Simulation summary

According to r2SCAN, the (100) face of orthorhombic MgSiN2 (top layer N, then MgSi, N and N, from the bulk band edges) has an E_vac − E_CBM of 0.92 eV.
At the r2SCAN+U+rVV10 level, the (100) face of cesium manganese bromide Cs2MnBr4 (space group Pnma) (top layer Cs, then 2 Br, Br, Mn and Cs, from the bulk band edges) shows an E_vac − E_CBM of 1.95 eV.